Ba2HfO6Zr in P4/mmm, tetragonal; LDA (remark: doubtful); hole conductivity effective mass (directional harmonic mean): 1.169 mₑ
Al3Cu in I4/mmm, tetragonal; PBEsol; atomic volume: 14.8 Å³ per atom
Hf3O8Sn in Amm2, orthorhombic; PBEsol; computed band-gap energy: 2.97 eV
Ge2Si in C2/m, +1% biaxial strain in the (001) plane; PBEsol; lattice parameter along the a axis: 13.25 Å; unit cell dimension b: 4.006 Å; lattice parameter c: 5.562 Å; density: 4.316 g/cm3; ⟨dNN⟩: 2.400 Å; distance from silicon to the closest atom in its first coordination shell: 2.364 Å